Computed values

According to GGA-PBEsol, orthorhombic Ni₃Li [Pmm2] has a K_0 of 150 GPa.

According to PET-OMat-S (machine-learned potential), cubic Ce₃FeSn [Pm-3m] has a K_0 of 61 GPa.

According to r²SCAN, tetragonal SrEu₄Mg [P4/mmm] has a K_0 of 16 GPa.

At the SevenNet-0+D3(BJ) (machine-learned potential) level, SrTiAs2O8 [C2/c] shows a K_0 of 61 GPa.

At the GGA-PBEsol level, hexagonal In₂SnO [P6₃/mmc] shows a K_0 of 61 GPa.

At the PET-OMat-S (machine-learned potential) level, trigonal ordered CdBe₂Se₁.₅Te₁.₅ [P3m1] shows a K_0 of 51 GPa.

At the SevenNet-l3i5 (machine-learned potential) level, orthorhombic IrCo₆Ti₅ [Cmmm] shows a K_0 of 181 GPa.

According to GGA-PBEsol, TiTaRh5Pt [Pmm2] has a K_0 of 279 GPa.